compound	system	method	distance from the Ar atom to its nearest neighbour, Ga (charge +2) [Å]	distance from the Ar atom to its nearest neighbour, Ga (charge 0) [Å]
3C-gallium phosphide	Ar(i)	DD-RSH-CAM	2.43	2.52